First-principles data

Compound; Symmetry; Case; experiment; Functional; Result
Hf5Ge2Si3O20; #141; -; -; r2SCAN; E_form -3.2 eV/atom
dysprosium oxide Dy2O3; #62; -; Dy2O3 (Ia-3): density = 8300 kg/m³; r2SCAN; "theoretical density 9.75 g/cm³; decomposition energy ΔEd (compound minus competing phases) 86 meV per atom"
CoP; Pnma; (011) surface, slab: large; -; r2SCAN; "adsorption energy E_ads of H at the r2SCAN level -0.20 eV; adsorption energy E_ads of S at the r2SCAN level -0.46 eV; difference in adsorption energies (H minus S) at the r²SCAN level 0.25 eV"
intermetallic SrRhAl4; #63; (001) surface plane; -; r2SCAN; surface energy per unit area 0.9 J/m²
Tl6Cd2Br3Cl7; #6; -; -; r²SCAN+rVV10; "theoretical density 6.27 g/cm³; decomposition energy ΔEd (compound minus competing phases) 36 meV per atom; cohesive energy Ec 2.87 eV/atom"
Pd2Te3Se; P63mc; -; -; r2SCAN; atomic volume 24 Å³/atom
Sc6(CN2)3N4; #12; -; -; r2SCAN; magnetic moment per atom 0.0 μB/atom
lithium magnesium oxide Li2MgO2; #164; (0001) surface plane; -; band alignment in G0W0 (on r²SCAN's bands); "E_vac − E_VBM (G0W0, lowest-energy surface) 5.51 eV; one-shot GW electron affinity at the most stable facet -2.92 eV"
calcium tin oxide Ca2SnO4; #55; -; -; r²SCAN+rVV10; "rigidity modulus 73 GPa; Young's modulus E 185 GPa"
magnesium tin oxide Mg2Sn3O8; #186; -; -; HSE06; E_form -2.0 eV/atom
indium gallium aluminum arsenide In2GaAlAs4; #82; -; -; an optimally tuned hybrid (PBE-based); "tuned short-range exact-exchange mixing parameter 26.4 %; Wannier function spread (tuning orbital) 3.79 Å²"
intermetallic CoCu7Al6; #166; -; -; r2SCAN; "theoretical density 6.37 g/cm³; decomposition energy ΔEd (compound minus competing phases) 25 meV per atom; cohesive energy Ec 4.08 eV/atom; total density of states (TDOS) at EF 0.26 per eV per atom"